Ta4MoOSe9 (space group R3m) was studied in r²SCAN+rVV10, where its NN Ta–O separation equals 2.16 Å, its NN Mo–Se separation equals 2.54 Å and its NN Ta–Se separation equals 2.57 Å. Within r²SCAN+rVV10, C10H12N2O10S2Zn (space group P2_1/c) is found to have a NN Zn–O separation of 2.05 Å. strontium protactinium neptunium oxide (Sr2PaNpO6) (space group P2_1/c) was studied in r²SCAN+U, where its NN Pa–O separation equals 2.17 Å, its NN Np–O separation equals 2.36 Å and its NN Sr–O separation equals 2.50 Å. K4Tc2OCl10 (space group I4/mmm) was studied in r²SCAN+rVV10, where its NN Tc–O separation equals 1.87 Å, its NN Tc–Cl separation equals 2.38 Å and its NN K–Cl separation equals 3.15 Å. zirconium silver carbide (Zr2AgC) (space group Cmcm) was studied in r2SCAN, where its NN Zr–C separation equals 2.27 Å and its nearest-neighbour Ag–Ag distance equals 2.78 Å. Within r²SCAN+rVV10, Ba6RhP2Cl3 (space group C2/m) is found to have a NN Ba–Rh separation of 3.05 Å, a NN Ba–P separation of 3.15 Å and a NN Ba–Cl separation of 3.33 Å. potassium palladium fluoride (K3PdF6) (space group P2_1/c) was studied in r2SCAN, where its NN Pd–F separation equals 1.96 Å and its NN K–F separation equals 2.53 Å. C22H15ClN2 (space group P-1) was studied in r²SCAN+rVV10, where its NN C–H separation equals 1.08 Å, its NN C–N separation equals 1.16 Å, its nearest-neighbour C–C distance equals 1.36 Å and its NN C–Cl separation equals 1.74 Å. sodium plutonium fluoride (NaPuF4) (space group P4/mmm) was studied in r2SCAN, where its NN Pu–F separation equals 2.38 Å and its NN Na–F separation equals 2.44 Å. Within r²SCAN+rVV10, BaPbGeS4 (space group P21/m) is found to have a NN Ge–S separation of 2.20 Å, a NN Pb–S separation of 2.89 Å and a NN Ba–S separation of 3.14 Å. Within r2SCAN, intermetallic Zr11Co4In9 (space group Cmmm) is found to have a NN Zr–Co separation of 2.66 Å, a NN Co–In separation of 2.88 Å, a nearest-neighbour In–In distance of 2.92 Å, a NN Zr–In separation of 2.99 Å and a nearest-neighbour Zr–Zr distance of 3.14 Å. barium zirconium fluoride (Ba3ZrF10) (space group Cmcm) was studied in r2SCAN, where its NN Zr–F separation equals 2.05 Å and its NN Ba–F separation equals 2.62 Å. Within r²SCAN+U, NaLi2Co(CO3)(PO4) (space group P2_1) is found to have a NN C–O separation of 1.28 Å, a NN P–O separation of 1.53 Å, a NN Li–O separation of 1.91 Å, a NN Co–O separation of 2.03 Å and a NN Na–O separation of 2.30 Å. intermetallic YInGaSn (space group Pmmm) was studied in r2SCAN, where its NN In–Sn separation equals 3.13 Å and its NN Y–Ga separation equals 3.13 Å. Within r2SCAN, intermetallic Mn2RuSn (space group I-4m2) is found to have a nearest-neighbour Mn–Mn distance of 2.79 Å, a NN Mn–Ru separation of 2.79 Å and a NN Mn–Sn separation of 2.79 Å. Within r2SCAN, cesium gold germanide (Cs3AuGe4) (space group Pmmn) is found to have a nearest-neighbour Ge–Ge distance of 2.54 Å, a NN Au–Ge separation of 2.62 Å and a NN Cs–Au separation of 3.61 Å. Within r2SCAN, Ba2(O2)F2 (space group P21/c) is found to have a nearest-neighbour O–O distance of 1.49 Å and a NN Ba–F separation of 2.60 Å. Within r2SCAN, filled skutterudite SrFe4P12 is found to have a NN Fe–P separation of 2.26 Å and a NN Sr–P separation of 3.01 Å. SrRu2Ga3 (space group Cmcm) was studied in r2SCAN, where its NN Ru–Ga separation equals 2.48 Å and its NN Sr–Ga separation equals 3.09 Å. Within r2SCAN, intermetallic NiPtCuGa (space group Pmmm) is found to have a NN Ni–Ga separation of 2.60 Å and a NN Pt–Cu separation of 2.60 Å. Within r²SCAN+rVV10, intermetallic BaPtBi (space group P-6m2) is found to have a NN Pt–Bi separation of 2.71 Å, a NN Ba–Bi separation of 3.59 Å and a NN Ba–Pt separation of 3.60 Å. Within r²SCAN+rVV10, cesium thallium ruthenium chloride (CsTlRuCl6) (space group P312) is found to have a NN Ru–Cl separation of 2.35 Å, a NN Tl–Cl separation of 2.73 Å and a NN Cs–Cl separation of 3.41 Å. Within r2SCAN, intermetallic MgAu6Sn (space group P4/mmm) is found to have a nearest-neighbour Au–Au distance of 2.89 Å, a NN Mg–Au separation of 2.89 Å and a NN Au–Sn separation of 2.92 Å. intermetallic Mg2Pd5Al (space group Pbam) was studied in r2SCAN, where its NN Pd–Al separation equals 2.54 Å and its NN Mg–Pd separation equals 2.67 Å. RaFe2AmO5 (space group P4/nmm) was studied in r²SCAN+U, where its NN Fe–O separation equals 1.87 Å, its NN Am–O separation equals 2.48 Å and its NN Ra–O separation equals 2.82 Å. C13H12N2O3 (space group P-1) was studied in r²SCAN+rVV10, where its NN H–N separation equals 1.03 Å, its NN C–H separation equals 1.08 Å, its NN C–O separation equals 1.21 Å and its NN C–N separation equals 1.34 Å. Sc3Zr (space group P21/m) was studied in r2SCAN, where its nearest-neighbour Zr–Zr distance equals 3.10 Å, its NN Sc–Zr separation equals 3.14 Å and its nearest-neighbour Sc–Sc distance equals 3.16 Å. Within r2SCAN, intermetallic Hf3Zr2Sn (space group Cmmm) is found to have a NN Hf–Sn separation of 3.07 Å and a NN Hf–Zr separation of 3.07 Å. Within r²SCAN+U, BeCoSi2O6 (space group Ibam) is found to have a NN Si–O separation of 1.62 Å, a NN Be–O separation of 1.63 Å and a NN Co–O separation of 1.97 Å. intermetallic Fe4Ni7Zn (space group P-1) was studied in r2SCAN, where its NN Fe–Ni separation equals 2.41 Å, its nearest-neighbour Ni–Ni distance equals 2.46 Å and its NN Ni–Zn separation equals 2.50 Å. Rb2LiGeI5 (space group Cmc2_1) was studied in r²SCAN+rVV10, where its NN Li–I separation equals 2.67 Å, its NN Ge–I separation equals 2.87 Å and its NN Rb–I separation equals 3.54 Å. CuAu8In2 (space group Immm) was studied in r2SCAN, where its NN Cu–Au separation equals 2.76 Å, its nearest-neighbour Au–Au distance equals 2.82 Å and its NN Au–In separation equals 2.83 Å.